Simulation summary

1. O2 interstitial in melt-quenched amorphous InGaZnO4 (quench rate: 3 K/ps), charge -2, as a peroxide ion, with O bonded to In at 2.19 Å, In at 2.22 Å, and O bonded to Zn at 2.10 Å, Zn at 2.19 Å, In at 2.27 Å: r2SCAN meta-GGA (remark: a learned potential made the glass) O–O bond distance 1.482 Å, highest local vibrational mode frequency of the defect (harmonic, frozen host) 857 1/cm, mean Bader charge on those oxygen atoms -0.70 e